Calculated properties

Formula & Space group & Theory & Mean atoms-in-molecules (AIM) basin volume for C [Å³] & Mean atoms-in-molecules (AIM) basin volume for H [Å³] & Mean atoms-in-molecules (AIM) basin volume for N [Å³] & Mean atoms-in-molecules (AIM) basin volume for Cl [Å³] \\
\hline
C$_{18}$H$_{26}$Cl$_2$N$_2$ & P$\bar{1}$ & r²SCAN+rVV10 & 9.4 & 6.1 & 13.6 & 35.9 \\